DFT results

According to MVS, PdIr$_{2}$Ba [No. 160] has a density of states within about 0.2 eV of the Fermi level of 0.828 states/eV per atom and a mean Fermi velocity of 2.692 10⁵ m/s.
According to HSE06, MoW$_{2}$Ta$_{3}$ [No. 123] has a density of states within about 0.2 eV of the Fermi level of 0.645 states/eV per atom.